Simulation summary

Calculations on the gas-phase reaction Al(tfac)3 → Al(tfac)2 + tfac (tfac: trifluoroacetylacetonato) with a collision-limit estimate on r2SCAN-D4//PBE0-D3(BJ) (remark: not checked against measurements; the program warned about an electronic state) yield a log10 of an upper bound on the high-pressure rate constant in s⁻¹ (200 °C) of -22.2, a log10 of an upper bound on the high-pressure rate constant in s⁻¹ (300 °C) of -14.5 and a log10 of an upper bound on the high-pressure rate constant in s⁻¹ (400 °C) of -9.1.

With PBEsol on HSE06 geometries, we obtain for Sc on Si's site in diamond cubic Si (space group Fd-3m) (charge 0, spin 1/2, about Cs symmetry, nucleus: Sc with 4 Si at 2.61 to 2.67 Å, part of the defect, 2.67 Å from the atom with the most spin) (remark: transition-metal guests' couplings missed their lab check; sensitive to the k-mesh; rough, as it's sensitive to the k-mesh) an isotropic ⁴⁵Sc hyperfine coupling a of 5.53 MHz and an axial ⁴⁵Sc hyperfine coupling b (A∥ = a + 2b) of 13.2 MHz.

Calculations on wurtzite GaN co-doped with Sr (4.17% of cation sites) and Hf (4.17% of cation sites) (fully relaxed, single Ga44Sr2Hf2N48 SQS) with LDA (remark: not checked against measurements) yield a lattice constant a of 3.201 Å and a lattice constant c of 5.179 Å.

With r2SCAN, we obtain for hydrogen interstitial (H_i) in a-In-Ga-Zn-O with In:Ga:Zn = 1:3:2 (charge +1, hydroxyl O bonded to Zn at 2.08 and 2.08 Å and In at 2.17 Å, next O at 1.9 Å from H) (remark: a learned potential made the glass; this method's wavenumbers just missed their lab check) a harmonic O-H stretch wavenumber of 3313 cm-1, a O-H bond length of 0.987 Å and a Bader charge of H of 0.60 e.

With r2SCAN on r2SCAN+rVV10 geometries, we obtain for a surface Ru atom (bonded to 6 Al and 4 Ru, and to O of the adsorbate; level with the adsorbate-free surface's top heavy atom) beside reacted SiMe3(OMe) (split into C3H9OSi (on Al and Ru) and CH3 (on Al and Ru)) on clean (110)-oriented RuAl surface (coverage 1.00 × 10¹⁴ cm⁻²) (remark: other products may be lower) a Bader charge of Ru (ground state) of -1.47 e and a Bader charge of Ru (with the core hole, counting its charge) of -1.36 e.

With optB88-vdW//r2SCAN+rVV10, we obtain for the reaction [C4H12NSi]* + Hf(NMe2)4 → NMe2* + [C4H12NSi]Hf(NMe2)3* (Hf(NMe2)4 = tetrakis(dimethylamido)hafnium) at a full inhibitor layer of bis(dimethylamino)dimethylsilane (bound by SiMe2(NMe2)2 → SiC4H12N* + C2H6N*; 1.1 per nm²) on bare TiN(100) (1.78 nm² cell) (remark: not checked against measurements; other bonds change too) a reaction energy (from the separated reactants to the adsorbed products) of 0.77 eV.

With rev-vdW-DF2, we obtain for the dissociation of adsorbed CH3CHCH into adsorbed CH3CCH and adsorbed H on the Ru/Si-terminated (110) surface of CsCl-type RuSi (remark: not checked against measurements) a reaction energy (each species adsorbed separately) of 0.48 eV.

Calculations on the H adatom on acetylacetonate-covered Rh(111) (2.5 ligands nm⁻²) (1.57 nm² cell, acac: acetylacetonate) with optB88-vdW//rev-vdW-DF2 (remark: the same calculation in rev-vdW-DF2 missed its lab check on clean surfaces) yield a formation energy (against H2(g)) of -0.20 eV.

Calculations on Mo(C2H5)I3* → MoI3* + C2H5* on Mo(110) with rev-vdW-DF2 (remark: the barrier may be too low, as DFT didn't follow the whole path) yield a Mo-C distance in the transition state (breaking bond) of 2.75 Å, a magnitude of the transition state's imaginary frequency (rigid slab) of 75 cm-1, a net Bader charge on the adsorbate in the transition state of -1.36 e and a zero-point correction to the forward barrier of -0.04 eV.

With HSE06 (relaxed in HSE06) + transition-state theory with r2SCAN prefactors, we obtain for hydrogen interstitial (H_i) in a-In-Ga-Zn-O with In:Ga:Zn = 1:1:2 (number of atoms: 162, sample index: 3) (remark: a learned potential made the glass; the activation energy is too high, to judge by measurements) a log10 of the defect's diffusivity in cm²/s (charge +1, at 100 °C) of -15.5, a log10 of the defect's diffusivity in cm²/s (charge +1, at 200 °C) of -12.5, a log10 of the defect's diffusivity in cm²/s (charge +1, at 300 °C) of -10.6 and a log10 of the defect's diffusivity in cm²/s (charge +1, at 400 °C) of -9.2.

With r2SCAN-D4//ωB97X-D3(BJ), we obtain for the neutral F loss channel in DEA to gaseous HfF4(PH3) leaving HfF3(PH3)⁻ as a loosely bound complex (remark: not checked against measurements) a thermochemical threshold energy at 0 K of 6.16 eV.

Calculations on SiH3F(ads) → SiH2F(ads) + H(ads) on the Ru(0001) surface with RPBE//rev-vdW-DF2 (remark: it probably has a faster way to split; no saddle, as the path falls straight to the products; a reactant or product has no intact minimum; further bonds break past the saddle) yield an energy of the proposed path's top relative to the gas-phase reactant of -2.30 eV.

Calculations on an In atom (with a share of the trapped electrons; neighbours O at 2.16, 2.16 and 2.18 Å; nearest metal Zn at 2.70 Å; 1.69 Å from the defect) at an O vacancy (charge 0; the missing O was bonded to 2 In and 2 Zn; nearest metals In at 1.7 Å, Zn at 2.2 Å, In at 2.4 Å, Zn at 2.6 Å and Zn at 3.3 Å) in a-In-Zn-O (cation ratio In:Zn = 2:1) with r2SCAN (remark: such values missed their lab check, which had only other elements; a learned potential made the glass; the sign means little, as η is near 1) yield a quadrupole coupling C_Q of ¹¹⁵In of 245 MHz and a field-gradient asymmetry η of 0.87.

Calculations on NiI2(ads) → NiI(ads) + I(ads) on the Ni(111) surface with harmonic transition-state theory on r2SCAN+rVV10//rev-vdW-DF2 (remark: the same calculation in rev-vdW-DF2 missed its lab check on barriers; the saddle has no imaginary mode on a rigid slab) yield a log10 of the forward rate constant in s⁻¹ (200 °C) of 9.0, a log10 of the forward rate constant in s⁻¹ (300 °C) of 9.6, a log10 of the forward rate constant in s⁻¹ (400 °C) of 10.1 and a log10 of the backward rate constant in s⁻¹ (300 °C, per site at unit coverages) of 11.4.

Calculations on a surface Ir atom (bonded to 9 Ir, and to O of the adsorbate; 0.1 Å above the adsorbate-free surface's top heavy atom; one of 2 alike) beside intact adsorbed HCHO on bare Ir(111) (coverage 0.98 per nm²) with PBEsol ΔSCF on r2SCAN+rVV10 geometries (remark: at best metastable, as a reacted form is lower) yield a core-level Ir 4f7/2 binding energy (from the Fermi level, calibrated to one measured line) of 60.59 eV and a core-level Ir 4f7/2 binding-energy shift (relative to the substrate's own line) of -0.22 eV.

With LAK on r2SCAN geometries, we obtain for an O atom (bonded to 3 In and 1 Ga; 3.46 Å from the defect) at interstitial H (charge -1; as a hydroxyl; nearest metals Ga at 2.5 Å, Ga at 2.6 Å, In at 2.7 Å, In at 2.7 Å and In at 2.8 Å) in amorphous In-Ga-Zn oxide (In:Ga:Zn = 2:1:1) (remark: such values missed their lab check; a learned potential made the glass; metals trap two of the electrons, and in HSE06 such forms are almost never as stable as charge +1; includes a lasting rearrangement of the glass) a quadrupole coupling C_Q of ¹⁷O of 2.76 MHz.

Calculations on the reaction Rh(EtCp)(cod)(g) → Rh(s) + 39/4 C(s) + 21/4 CH4(g) (cod: 1,5-cyclooctadiene) with rev-vdW-DF2 (remark: this method missed its lab check, putting depositions too far uphill) yield an electronic reaction energy of -5.40 eV, a reaction free energy with each gas at 1 bar (200 °C) of -8.44 eV, a reaction free energy with each gas at 1 bar (300 °C) of -9.00 eV and a reaction free energy with each gas at 1 bar (400 °C) of -9.54 eV.

Calculations on Pd2Si (space group P-62m) with PBEsol (remark: not checked against measurements; the crystal distorts easily, so it may depend on the cell; may depend on the cell's size) yield a Si Frenkel pair formation energy (defects far apart) of 2.56 eV.

Calculations on hydrogen interstitial (H_i) in a-In-Ga-Zn-O with In:Ga:Zn = 2:2:1 (+1 charge state, Ga–OH–In hydroxyl, d(Ga–O) = 1.83 Å, d(In–O) = 2.18 Å, d(H···O) = 1.69 Å to the next O) with r2SCAN (remark: a learned potential made the glass; this method's wavenumbers just missed their lab check) yield a harmonic O-H stretch wavenumber of 3268 cm-1, a O-H bond length of 0.986 Å and a Bader charge of H of 0.63 e.

Calculations on a C atom (in CH3; bonded to 3 H, and to Al of the surface) of reacted SiMe3(OMe) (split into C3H9OSi (on Al and O) and CH3 (on Al)) on bare alpha-Al2O3 (0001) (coverage 0.73 × 10¹⁴ cm⁻²) with r2SCAN on r2SCAN+rVV10 geometries (remark: other products may be lower) yield a Bader charge of C (ground state) of -0.67 e, a Bader charge of C (with the core hole, counting its charge) of -1.33 e and an adsorbate's gain of Bader electrons with the core hole (which overstates the charge transfer) of 0.16.

With harmonic transition-state theory on r2SCAN+rVV10//rev-vdW-DF2, we obtain for SiF3N(CH3)2* decomposition to N(CH3)2* + SiF3* on an Si-terminated IrSi(011) slab with axes labelled so that b < a < c (remark: the same calculation in rev-vdW-DF2 missed its lab check on barriers) a log10 of the forward rate constant in s⁻¹ (200 °C) of 10.2, a log10 of the forward rate constant in s⁻¹ (300 °C) of 10.5, a log10 of the forward rate constant in s⁻¹ (400 °C) of 10.7, a log10 of the backward rate constant in s⁻¹ (300 °C, per site at unit coverages) of 1.5 and a log10 of the reaction probability per collision from the gas (300 °C) of 0.0.

Calculations on aqueous complex formation ([Hg(H2O)6]^2+ + C3H3N2^- = [Hg(C3H4N2)(OH)(H2O)2]^+ + 3 H2O) (ligand, in any protonation state: pyrazole) with r2SCAN-D4/SMD//B3LYP-D4 with 12 explicit outer waters (remark: the same calculation in ωB97M-V/SMD missed its lab check; the method's mean absolute error on like measurements is 1.9 log units; a structure keeps a stray imaginary mode) yield a log10 of the binding constant at 25 °C of 14.5.

Calculations on ferroelectric orthorhombic (Pca2_1) ZrO2(001) sandwiched between CoAl(110) electrodes under short-circuit conditions (8 cation layers in the film, CoAl (CsCl prototype) strained to the film's in-plane lattice, sharp-interface monodomain model, P defined with respect to cubic fluorite, layers indexed from tail to head of P) with r2SCAN+rVV10 (remark: not checked against measurements; the electrode is strained by up to 6.5%) yield a density of states at the Fermi level in cation plane 1 of 0.033 per eV per cation, a density of states at the Fermi level in cation plane 2 of 0.0023 per eV per cation, a density of states at the Fermi level in cation plane 3 of 0.00011 per eV per cation, a density of states at the Fermi level in cation plane 4 of 8.9e-06 per eV per cation, a density of states at the Fermi level in cation plane 5 of 2.1e-05 per eV per cation and a density of states at the Fermi level in cation plane 6 of 0.00033 per eV per cation.

With HISS, we obtain for an N-Si2 dangling bond near the polar Al0.25Ga0.75N/Si3N4 interfaces (3.3 Å into the amorphous Si3N4 from interface 1, the metal face, (0001), of Al0.25Ga0.75N against Si3N4, total charge 0, reaction: N• + H2 → N-H + H) (remark: one path at one site in one model; not checked against measurements) a forward barrier of 0.37 eV, a reverse barrier of 0.97 eV and a reaction energy (final less initial state) of -0.60 eV.